triclinic Mo8HfMn7Sr16O48 in P-1, #2 by r²SCAN+U => D_calc 5.63 g/cm3, decomposition energy (negative if stable) 4 meV/atom
ZrCuZn5 in Pnma by r2SCAN => D_calc 7.77 g/cm3, decomposition energy (negative if stable) 69 meV/atom, cohesive energy 2.59 eV per atom, D(EF) 0.38 per eV per atom
tetragonal Cr5Mo4 in I4/mmm, #139, without spin polarization by r2SCAN => D_calc 8.89 g/cm3, cohesive energy 4.20 eV per atom, D(EF) 0.58 per eV per atom
Cu2MgSiSe3S in Pmn21 by r2SCAN => D_calc 4.41 g/cm3, decomposition energy (negative if stable) 14 meV/atom, cohesive energy 3.78 eV per atom
cubic Al4Cu3Co in Im-3m, #229 by r2SCAN => D_calc 5.97 g/cm3, decomposition energy (negative if stable) 38 meV/atom, cohesive energy 4.13 eV per atom, D(EF) 0.27 per eV per atom
monoclinic Nb10C7 in C2/m, #12 by r²SCAN+rVV10 => D_calc 7.65 g/cm3, decomposition energy (negative if stable) 48 meV/atom, cohesive energy 7.79 eV per atom, D(EF) 0.34 per eV per atom
tetragonal MnLi2SiS4 in I-4, #82 by r2SCAN => D_calc 2.33 g/cm3, decomposition energy (negative if stable) 6 meV/atom, cohesive energy 4.06 eV per atom
tetragonal CuPt8 in I4/mmm, #139 by r2SCAN => D_calc 20.09 g/cm3, decomposition energy (negative if stable) 15 meV/atom, cohesive energy 5.52 eV per atom, D(EF) 1.08 per eV per atom